Computed values

| Formula | Symmetry | System | Theory | Calculated band gap [eV] |
|---|---|---|---|---|
| Pt2Cu5Ge | Pbam | (100) face, thickness t = 13.1 Å | GGA-PBEsol | 0.00 |
| TlInCl6 | C2 | - | BEEF-vdW | 2.20 |
| Ba4As2Se | Fd-3m | - | SCAN0 | 2.37 |
| SrOs2O6 | P-31m | (10-11) face, thickness t = 6.8 Å | HSE | 0.67 |